First-principles data

According to r2SCAN ΔSCF on r2SCAN+rVV10 geometries, an N atom (in C6H4N3; bonded to 2 N, and to Zr of the surface) of reacted benzotriazole (split into C6H4N3 (on Zr) and H (on O)) on hydroxylated m-ZrO2(-111) at a bridging OH coverage of 4.5 nm⁻² (surface coverage 0.75 nm⁻²) (remark: its lab check passed, but had no case like this; other products may be lower) has a BE(N 1s) relative to E_vac of the surface prior to adsorption (single-line experimental calibration) of 405.02 eV.
At the r2SCAN ΔSCF on r2SCAN+rVV10 geometries level, an N atom (bonded to 2 C and Zr; one of 2 alike) of intact adsorbed Zr(NMe2)4 on clean NiAl(110) slab (surface coverage 1.08 nm⁻²) (remark: its lab check passed, but had no case like this; the hole is probably overscreened in this small cell) shows an EB(N 1s) (EF = 0, calibrated to one experimental line) of 398.06 eV.
According to r2SCAN ΔSCF on r2SCAN+rVV10 geometries, an N atom (bonded to 3 C; one of 2 alike) of intact adsorbed 1,3-dimethylimidazol-2-ylidene on a-SiO2 (4.1 OH/nm²) (surface coverage 0.69 nm⁻²) (remark: its lab check passed, but had no case like this; one small patch, and a learned potential made the glass; the surface is metastable, as it has a lower form; at best metastable, as a reacted form is lower) has a BE(N 1s) relative to E_vac of the surface prior to adsorption (single-line experimental calibration) of 407.21 eV.
At the r2SCAN ΔSCF on r2SCAN+rVV10 geometries level, an N atom (in C4H12NSi; bonded to 2 C and Si, and to Si of the surface) of reacted SiH3(NEt2) (split into C4H12NSi (on Co and Si) and H (on Co and Si)) on clean CoSi2(111) surface with Si–Co–Si trilayer termination (surface coverage 0.91 nm⁻²) (remark: its lab check passed, but had no case like this; other products may be lower) shows an EB(N 1s) (EF = 0, calibrated to one experimental line) of 399.07 eV.